DFT-PBE gives the (11-20) CsKBr2 surface [R-3m] (5.0 Å thick) an electron affinity (EA) of 1.58 eV. HSE06@PBE gives a nanosheet of MgSn5O6 [Pm] (1 layer thick) (remark: doubtful) an electron affinity (EA) of 2.07 eV.